DFT results

With rev-vdW-DF2, we obtain for sulvanite-type Cu$_{3}$TaS$_{4}$ a m$_{e}$* of 1.21 mₑ.
Calculations on scandium copper indium oxide (ScCu$_{3}$In$_{2}$O$_{6}$) (C2/m) with PBE+U yield a m$_{e}$* of 0.56 mₑ.
With rev-vdW-DF2, we obtain for MoSeTe (P-3m1) a m$_{e}$* of 0.58 mₑ.
With WC, we obtain for SnPbSi2S6 (R3) a m$_{e}$* of 0.71 mₑ.